Simulation summary

Crystal, Symmetry, Method, Result
tetragonal SnS₃, "P4/nmm, tetragonal", DFT (PBEsol), crystallographic density Dx 4.370 g/cm3; mean nearest-neighbour distance 2.579 Å; lattice parameter along the a axis 3.592 Å; lattice parameter c 12.66 Å; average S-site bond length (6 nearest neighbors) 2.789 Å
Rb2TeI6, Fm-3m, r2SCAN meta-GGA, crystallographic density Dx 4.320 g/cm3; mean nearest-neighbour distance 3.218 Å; lattice parameter along the a axis 11.77 Å; I-site bond distance averaged over the first neighbor shell 2.948 Å